DFT results

Crystal, System, Method, Remark, Result
Pca2_1 Hf0.5Zr0.5O2 (101) slab in vacuum (12 cation layers), "polar axis c, Hf and Zr in alternate planes, with 1 × (F⁻ added on the positive face and O replaced by F on the negative face) per 37 Å² cell", r2SCAN+rVV10, the same calculation in HSE06 missed its lab check; the k-mesh can miss a band edge, ionisation potential from the bulk valence band maximum at the positively polarised face 7.01 eV; ionisation potential from the bulk valence band maximum at the negatively polarised face 7.31 eV
"slab model of the tetragonal HfO2 (110) surface (P42/nmc, free-standing, 6 cation layers)", "indexed on a 3.6 × 3.6 × 5.2 Å cell, with 2 HCl taken up on each face per 26 Å² cell", HSE06 on r2SCAN+rVV10 geometries, this method missed its lab check; it may have no barrier to the lower form; sensitive to the arrangement of H; only metastable; the k-mesh can miss a band edge, IE from the bulk valence band edge (two-face mean) 9.66 eV
a free-standing (010) film of 6 cation layers cut from antipolar orthorhombic (Pbca) ZrO2, "indexed on a 10.1 × 5.3 × 5.1 Å cell, with 2 × (O replaced by NH) on each face per 51 Å² cell", one-shot HSE06 on r2SCAN+rVV10 orbitals and geometries, not checked against measurements; sensitive to the arrangement of H; the k-mesh can miss a band edge, mean ionization potential (IP) of the top and bottom surfaces 7.06 eV; electron affinity χ (two-surface average) 2.64 eV; computed bandgap (counting any surface states) 4.4 eV